Calculated properties

With r²SCAN+rVV10, we obtain for Li3PaPu2Te6 (space group C2/m) an unscreened plasma frequency of 0.45 eV, an rms band velocity at the Fermi level of 0.47 ×10⁵ m/s, a product of resistivity and mean free path of 138 ×10⁻¹⁶ Ω m², a minimum plasma energy ħω_p of 0.35 eV, a maximum plasma energy ħω_p of 0.52 eV and a resistivity–mean free path product along the best axis of 99.6 ×10⁻¹⁶ Ω m².
Calculations on LaY₂Cu₄Ge₄ (space group Immm, #71) with DFT-r2SCAN yield a formation energy per atom of -0.67 eV per atom.
With DFT-r2SCAN, we obtain for spinel NiFe₂S₄ an average partial charge on nickel by Bader partitioning of 0.54 e, an average partial charge on iron by Bader partitioning of 1.00 e and an average partial charge on sulfur by Bader partitioning of -0.63 e.
Calculations on Rb₂VCl₅F (space group I4mm, #107) with r²SCAN+U+rVV10 yield a Bader volume averaged over Rb sites of 26.7 Å3, a Bader volume averaged over V sites of 7.9 Å3, a Bader volume averaged over Cl sites of 29.8 Å3 and a Bader volume averaged over F sites of 17.8 Å3.
With DFT-r2SCAN, we obtain for Sc₈CO₄N₃ (space group R3̄m, #166) an unscreened intraband plasma energy of 5.28 eV, a lowest unscreened intraband plasma energy over electric-field directions of 4.95 eV, an energy of the lowest-lying plasmon of 2.12 eV, a width of the transparent region above the plasmon frequency of 0.49 eV, a plasmonic FOM (−Re ε/Im ε) at 633 nm of 1.1 and a solar energy absorption of an opaque layer of 42 %.
Calculations on MgNbNi₄ (space group F4̄3m, #216) with DFT-r2SCAN yield a saturation magnetic polarisation Js of 0.076 T and a spin polarization at the Fermi level of 22 %.
Calculations on Mn₃Rh₂Se₈ (space group C2/m, #12) with DFT-r2SCAN yield a volume of 21.8 Å³ per atom.
With r²SCAN+rVV10, we obtain for Ba₄As₂O (space group I4mm, #107) a slope of Eg versus pressure of -41.3 meV/GPa, a calculated dE_g/d ln V of 1.74 eV, a calculated volume deformation potential of the minimum direct band gap of 1.74 eV and a bulk modulus under hydrostatic loading of 42.0 GPa.
Calculations on Mn₂TeSe₂ (space group Immm, #71) with r²SCAN+SOC yield a MAE density of 2.16 MJ/m³, an anisotropy energy E_ani of 0.80 meV per magnetic atom, a μ₀H_K of 6.9 T, a magnetic hardness parameter κ of 2.09, a theoretical (BH)_max of 124 kJ/m³ and a spin part of the magnetisation of 0.79 T.
With r²SCAN+rVV10, we obtain for KLuGeS₃ (space group P2₁/m, #11) an electron effective mass for density of states calculations of 1.9 m0, an effective density of states in the conduction band at 300 K of 6.6e+19 cm⁻³, a CB1–CB2 separation of 0.73 eV, a valence-band hole effective mass of 0.97 m0, a mh* (DOS) of 3.0 m0 and an effective density of states at the valence band edge at 300 K of 1.3e+20 cm⁻³.
With r²SCAN+U, we obtain for Mg₃Mn₄O₇ (space group Immm, #71) a volume of 10.3 Å³ per atom.
With DFT-r2SCAN, we obtain for cubic Ti₂C a shear modulus μ of 79.9 GPa, an elastic modulus (E) of 203 GPa, a Poisson coefficient of 0.27, a D_calc of 4.47 g cm⁻³, a bulk modulus under hydrostatic loading of 148 GPa and a universal anisotropy index A^U of 1.7.
With DFT-r2SCAN, we obtain for Ca₂CuIn₃ (space group Pmm2, #25) a principal EFG component Vzz at the Cu site of 5.62 ×10²¹ V/m², a (Vxx − Vyy)/Vzz at the Cu site of 0.11, a magnitude of CQ(Cu) of 29.9 MHz and a highest nuclear quadrupole resonance frequency of copper of 15.0 MHz.
With r²SCAN shifted to the HSE06 gap, we obtain for LiCuSnO4 (space group C2/m) a n(589 nm) nearly ⊥ bc of 2.26, a b-axis refractive index at 589 nm of 2.39 and a principal index of refraction at λ = 589 nm with vibration direction 5° from c of 2.62.
Calculations on FeV₂Se₄ (space group Cm, #8) with DFT-r2SCAN yield an effective density of states at the valence band edge at 300 K of 7.1e+19 cm⁻³, a ΔE to next VB (same spin) of 0.11 eV and a separation of the valence-band edges of the two spin channels of 0.08 eV.
Calculations on NaLaSeS (space group R3m, #160) with r²SCAN+rVV10 yield a VBM-referenced center of mass of the occupied S 3p partial DOS of -1.39 eV.
Calculations on K₂CaPbSb₂ (space group Ibam, #72) with r²SCAN+rVV10 yield a formation energy per atom of -0.66 eV per atom.
Calculations on Rb₃La₃NpSe₈ (space group R3̄m, #166) with r²SCAN+rVV10 yield a volume of 35.2 Å³ per atom.
Calculations on Ti₂Rh₃Zn₂ (space group C2/m, #12) with DFT-r2SCAN yield a N(EF) of 0.37 per eV per atom.
With r²SCAN+U, we obtain for Cu₂MnAsO₆ (space group P1, #1) a dNN(As–O) of 1.78 angstrom, a dNN(Mn–O) of 1.85 angstrom and a dNN(Cu–O) of 1.95 angstrom.
With DFT-r2SCAN, we obtain for La₁₂Rh₂Ir₅ (space group C2/m, #12) a density of states at the Fermi level with spin-orbit coupling of 0.79 per eV per atom and a cohesive energy per atom with spin-orbit coupling (SOC) of 5.29 eV per atom.
With DFT-r2SCAN, we obtain for ScNiIrGa (space group I-4m2) a principal EFG component Vzz at the Sc site of -0.42 ×10²¹ V/m², a (Vxx − Vyy)/Vzz at the Sc site of 0.00, a magnitude of CQ(Sc) of 2.25 MHz, a highest nuclear quadrupole resonance frequency of scandium of 0.481 MHz, a principal EFG component Vzz at the Ni site of -1.39 ×10²¹ V/m² and a (Vxx − Vyy)/Vzz at the Ni site of 0.00.
Calculations on SbNS₂Cl₈ (space group P2₁/c, #14) with r²SCAN+rVV10 yield a Bader volume averaged over Sb sites of 12.2 Å3, a Bader volume averaged over N sites of 16.1 Å3, a Bader volume averaged over S sites of 18.4 Å3 and a Bader volume averaged over Cl sites of 30.1 Å3.
With DFT-r2SCAN, we obtain for SrLuCuS3 (space group Cmcm) a Pugh's ratio B/G of 2.59, a longitudinal sound velocity of 4.15 km s⁻¹, a transverse sound velocity of 2.10 km s⁻¹, a Debye sound velocity vD of 2.35 km s⁻¹, a Debye temperature (ΘD) of 254 K and a glass limit of κ_lat of 0.61 W m⁻¹ K⁻¹.
With DFT-r2SCAN, we obtain for LaInGe (space group Cmcm, #63) an imaginary dielectric function ε2 (interband only) at 0.5 eV of 60, an imaginary dielectric function ε2 (interband only) at 0.75 eV of 39, an imaginary dielectric function ε2 (interband only) at 1 eV of 34, an imaginary dielectric function ε2 (interband only) at 1.25 eV of 30, an imaginary dielectric function ε2 (interband only) at 1.5 eV of 31 and an imaginary dielectric function ε2 (interband only) at 2 eV of 24.
Calculations on Pu₃F₈ (space group Pm3̄m, #221) with DFT-r2SCAN yield a calculated E_gap with SO coupling of 0.00 eV.
With DFT-r2SCAN, we obtain for Ta₆CoAl₂ (space group P6̄2m, #189) a volume-specific absorption cross-section σ_abs/V of a small sphere in H₂O (400–700 nm) of 12 μm²/μm³ and a volume-specific absorption cross-section σ_abs/V of a small sphere in H₂O (700–1350 nm) of 4.0 μm²/μm³.
Calculations on BaSr₂CaNi (space group P4/mmm, #123) with DFT-r2SCAN yield a site-projected magnetic moment of Ba of 0.15 μB, a site-projected magnetic moment of Ca of -0.03 μB and a site-projected magnetic moment of Ni of 0.36 μB.
Calculations on Y₄MgAg₂Au (space group R3̄m, #166) with DFT-r2SCAN yield a N(EF) of 0.72 per eV per atom.
Calculations on C₂₄H₄₀CoN₂Si₂ (space group P1̄, #2) with r²SCAN+rVV10 yield a dNN(H–C) of 1.08 angstrom, a distance between nearest carbon atoms of 1.35 angstrom, a dNN(N–C) of 1.40 angstrom, a dNN(Si–C) of 1.86 angstrom and a dNN(Co–C) of 2.06 angstrom.
Calculations on C₂₁H₁₆FN (space group P1̄, #2) with r²SCAN+rVV10 shifted to the HSE06 gap yield a direct absorption onset at α = 1 μm⁻¹ of 3.59 eV, a calculated absorption onset energy minus bandgap of 0.07 eV, a direct absorption onset at α = 10 μm⁻¹ of 3.65 eV, a coefficient of direct absorption for 589 nm light of 0.00 per μm and an ideal solar conversion efficiency of a 0.5 micron thick PV cell without phonon-assisted absorption of 0.9 %.
Calculations on AgAu₂Zn₈ (space group Immm, #71) with DFT-r2SCAN yield a stiffness matrix element C11 of 143 GPa, a stiffness matrix element C12 of 103 GPa, a stiffness matrix element C13 of 108 GPa, a stiffness matrix element C22 of 109 GPa, a stiffness matrix element C23 of 83.4 GPa and a stiffness matrix element C33 of 116 GPa.